Calculated properties

crystal, space group, system, method, remark, result
cubic boron nitride, -, "Zn-for-B substitution, charge +1, spin 1, about C3v symmetry, nucleus: N with 4 B at 1.56 to 1.57 Å, 2.39 Å from the atom with the most spin, mean of 6 alike", r2SCAN on HSE06 geometries, in a test radical the isotropic part was over 25% off the all-electron value, isotropic ¹⁴N hyperfine coupling a 2.41 MHz; axial ¹⁴N hyperfine coupling b (A∥ = a + 2b) 1.45 MHz
ordered Hf0.5Zr0.5O2, No. 7, "pair made of an Al-for-Zr substitution and a N-for-O substitution, polar orthorhombic phase, Hf and Zr in alternate (001) planes, charge +1, at a 3-fold site of O, C1 symmetry, atom: the defect's N, with 1 O, 1 Al and 1 Hf as neighbours", r2SCAN, -, "on-site force constant (stiffest axis, with all other atoms held) 23.8 eV/Å²; on-site force constant (middle axis, with all other atoms held) 18.7 eV/Å²; on-site force constant (softest axis, with all other atoms held) 7.78 eV/Å²"
platinum dialuminide, No. 225, "freestanding 0.58-nm-diameter nanowire oriented along the [100] direction, 9 atoms per repeat, as Al6Pt3, 300 K, current along the wire", PBEsol + non-self-consistent spin-orbit coupling on rescaled r2SCAN geometries, "not checked against measurements; gapped, so only thermal carriers conduct and the value is very unsure", ballistic conductance 0.0055 G₀; ballistic conductance per cross-sectional area 0.0016 ×10¹⁵ S/m²; ratio to the bulk's ballistic conductance per area 0.0019; ratio to the bulk's conductivity (at the same constant relaxation time) 0.0004
N adatom defect on a suspended 1T-PtS2 monolayer, -, -, HSE06, the same atoms are lower as another defect; not checked against measurements, binding energy of the free neutral atom to the sheet (positive if bound) 2.00 eV
α-cristobalite SiO2(101) with 4.9 Si-CH3 per 100 Å², -, "etch step (*O)3Si(CH3) + HF(g) → (*O)2SiF(CH3) + *OH (HF breaking the Si-O back bond), 1.63 nm² cell", HSE06-D3(BJ)//r2SCAN+rVV10 with a CCSD(T) cluster correction, not checked against measurements, adsorption energy before reaction (negative if bound) -0.37 eV; reaction energy (from the separated reactants to the product) 0.64 eV
diamond (Fd-3m) with Sb on 0.781% of the C sites (1.4×10²¹ cm⁻³), -, "periodic array of neutral dopants, at the undoped r2SCAN lattice, no spin-orbit coupling", TASK on r2SCAN geometries, not checked against measurements, number of free electrons per dopant 1
monoclinic hafnium dioxide, No. 14, "interstitial Ta, in its lowest form at each charge", r2SCAN, not checked against measurements, "lowest principal value of the elastic dipole (positive if it expands the crystal) (charge -1, Fermi level at the valence band top) 6.0 eV; middle principal value of the elastic dipole (positive if it expands the crystal) (charge -1, Fermi level at the valence band top) 16.5 eV; highest principal value of the elastic dipole (positive if it expands the crystal) (charge -1, Fermi level at the valence band top) 31.6 eV"
Ni atom inserted into amorphous Zn2SiO4, -, "charge +2, Fermi level at mid-gap, mean over cells' lowest sites", r2SCAN, not checked against measurements; a learned potential made the glass, solution energy (against bulk Ni) -0.12 eV; solution energy (against a free Ni atom) -4.71 eV
corundum (aluminium oxide), -, "pair made of a F-for-O substitution and a Hf-for-Al substitution, charge -1, spin 1/2, about C1 symmetry, nucleus: O with 4 Al at 1.86 to 1.98 Å, 3.28 Å from the atom with the most spin", PBEsol on HSE06 geometries, -, isotropic ¹⁷O hyperfine coupling a -11.6 MHz; axial ¹⁷O hyperfine coupling b (A∥ = a + 2b) -1.50 MHz; quadrupole coupling eQVzz/h of ¹⁷O 2.28 MHz; net spin on the atom (in its Voronoi cell) 0.016 electrons
4H-carborundum, -, "pair made of a Mg-for-Si substitution and a P-for-Si substitution, 4H polytype, charge +1, C1 symmetry", PBEsol at r2SCAN's lattice, -, bond length P-C (the shortest at the defect) 1.743 Å
Ge segregant at the N-terminated Mo(110)/TiN(111) coincidence interface, -, "one solute atom per 0.98 nm², matched at 14:13 surface cells, rotated by 0.8°, TiN strained by 0.2% and -2.7%", RPBE, "the same calculation in r2SCAN missed its lab check; an idealized interface, with no sites tried inside the TiN; the fracture surfaces are metastable", Rice-Wang change in the work of separation per solute atom (negative if embrittling) (solute on the Mo fracture surface) -1.70 eV
clean AlN(10-10), -, "surface Al atom (bonded to 3 N, and to N of the adsorbate; level with the adsorbate-free surface's top heavy atom) beside intact adsorbed Hf(NMe2)4, coverage 0.59 per nm²", r2SCAN+rVV10, "partly dissociated, with a bond stretched by over 18%", shortest bond length Al-N 1.87 Å; longest bond length Al-N 1.90 Å; bond length Al-N (to the adsorbate) 1.93 Å
Cu, Fm-3m, "solute Mg on the (111) surface, unreconstructed, with the A step (close-packed, with a square microfacet), on the vicinal (557) surface with terraces 12.4 Å wide, one Mg per 7.6 Å of step", r2SCAN+rVV10 on rescaled PBEsol geometries, this method missed its lab check, "binding energy to the step (from its best terrace site to its best step site, positive if it gathers at steps) 0.21 eV; change in the step energy per length (on moving the Mg from the terrace to the step) -28 meV/Å; log10 of the ratio of its best step site's occupancy to its best terrace site's (dilute Boltzmann estimate at 25 °C) 3.6; log10 of the ratio of its best step site's occupancy to its best terrace site's (dilute Boltzmann estimate at 200 °C) 2.3; log10 of the ratio of its best step site's occupancy to its best terrace site's (dilute Boltzmann estimate at 400 °C) 1.6"
Ge on Si's site near the interface of SiO2 on Si0.75Ge0.25(110) strained to Si, -, "1.1 Å into the amorphous SiO2 from interface 1, at a site bonded to 4 O", r2SCAN, one site in one model; shallow levels aren't counted, stable charge across the gap of Si0.75Ge0.25 0.00 e
adsorbed BH3 on Mo(321) with preadsorbed (CH3)3CN at 3.0 per nm², -, 1.67 nm² cell, optB88-vdW//rev-vdW-DF2, the same calculation in rev-vdW-DF2 missed its lab check on clean surfaces; the layer rearranges into a lower form than its reference; the search may have missed a lower arrangement of the layer; the clean surface's cell may differ in width, change in adsorption energy from the clean surface (positive if weaker) -0.24 eV
*POF3 → *PF3 + *O over Rh(100), -, -, harmonic transition-state theory on optB88-vdW//rev-vdW-DF2, the same calculation in rev-vdW-DF2 missed its lab check on barriers, "log10 of the forward rate constant in s⁻¹ (200 °C) 11.5; log10 of the forward rate constant in s⁻¹ (300 °C) 11.8; log10 of the forward rate constant in s⁻¹ (400 °C) 11.9; log10 of the backward rate constant in s⁻¹ (300 °C, per site at unit coverages) 6.7; log10 of the reaction probability per collision from the gas (300 °C) 0.0"
substitutional Mo on the Al site near the interface of amorphous Al2O3 on monolayer MoS2, -, "5.0 Å into the amorphous Al2O3 from interface 1, at a site bonded to 4 O", HSE06+D3(BJ), one site in one model; includes a wider rearrangement of the stack; not converged with the cell's size; this method missed its lab check, effective correlation energy U (charge +2) 1.25 eV
"aqueous HF attack on the Si-H bond of Si(SiH3)F2-H, a cluster model of silicon, in the presence of H3O⁺", -, "3 further explicit waters, etchant at 1 mol/L, its parts already together, associative path", DLPNO-CCSD(T)/CBS//B3LYP-D4 plus ωB97M-V/SMD solvation, this method missed its lab check; the change with temperature is unreliable, "log10 of the Eyring rate per bond in s⁻¹ (80 °C, 1 mol/L of preassociated etchant) 0.5"
lithium metaniobate, No. 161, "LiNbO3-type structure, in compression along [0001], other stresses relaxed", r2SCAN, past the first instability in r2SCAN, stiffness of the softest long-wavelength acoustic wave (at 16% compressive strain) -1.2 GPa
interstitial H in amorphous In-Mg-O with an In/Mg atomic ratio of 5/1, -, "charge +1, as a hydroxyl whose O is bonded to Mg at 2.12 Å, In at 2.24 Å, In at 2.29 Å, with the next O 1.9 Å from H", r2SCAN, a learned potential made the glass; this method's wavenumbers just missed their lab check, harmonic O-H stretch wavenumber 3457 cm-1; O-H bond length 0.978 Å; Bader charge of H 0.58 e
amorphous Nb2O5, -, "reaction Nb-O + CH3OH → Nb-OCH3 + H-O of one molecule with one Nb-O bond, at one 2.15 Å bond picked as typical, with the attacked Nb bonded to 6 O, and the leaving O to 3 Nb at angles of 118° and 131° to the bond, in the product", r2SCAN+rVV10, a learned potential made the glass; other bonds change too; the attacked bond doesn't fully break, Bader charge of the attacked Nb 2.85 e; Bader charge of the leaving O -1.31 e; Bader charge of the molecule's O -1.20 e; Bader charge of the transferred H 0.65 e
the first transition state in the aqueous oxidation of the Si-Ge bond of Si(GeH3)(OH)2-GeH3 (a cluster model of SiGe) by HO2⁻, -, "1 further explicit water, etchant at 1 mol/L, multistep oxidation; at this point: Si-O forms", B3LYP-D4/C-PCM, -, Si-Ge distance (bond to the leaving group) 2.398 Å; magnitude of the imaginary frequency 133 cm-1; Si-O distance (forming bond) 2.360 Å; angle between the forming bond and the bond to the leaving group 75 degrees
ruthenium monosilicide, No. 221, "vacancy-assisted Mn migration, on Ru's site, paired with a vacancy of Ru", r2SCAN, this method missed its lab check; an upper bound; sensitive to the numerical settings, activation energy of diffusion at a fixed vacancy concentration 3.96 eV
free-standing rutile (P42/mnm) GeO2(110) slab with 4 cation layers, -, "2×1 cell, with 2 HCl taken up on each face per 36 Å² cell", one-shot HSE06 on r2SCAN+rVV10 orbitals and geometries, not checked against measurements; sensitive to the arrangement of H; the k-mesh can miss a band edge, "electron affinity (from the bulk band edge, mean of both faces) 5.09 eV"